Simulation summary

rev-vdW-DF2//r2SCAN+rVV10 predicts that the reaction MoCl5 → MoCl4* + Cl* at a full inhibitor layer of CF3COOH (bound by CF3COOH → C2OF3* + O* + ½ H2; 3.9 per nm²), less one molecule per cell, on clean Mo(110) surface (1.54 nm² cell) (remark: not checked against measurements; from a constrained structure, not a true saddle; the inhibitors move aside, over an unknown barrier) has a transition-state energy relative to the separated reactants of -1.54 eV and an activation barrier from the adsorbed state of 0.24 eV.
r2SCAN+rVV10 predicts that the etch step (*Si)SiCl3 + HCl(g) → *SiH + SiCl4(g) (HCl breaking the last Si-Si back bond; once the site has reacted with 2 HCl) on Si(110), with one H on each top Si atom (1.25 nm² cell) (remark: its k-points omit Γ, so the gap may be too wide; may include the relief of strain in an etched pit) has a highest occupied eigenvalue of the reacted slab, referenced to the vacuum level, with no gas-phase products present of -5.35 eV and a lowest unoccupied orbital energy ε_LUMO of the slab relative to E_vac (post-step, any volatile product removed) of -3.23 eV.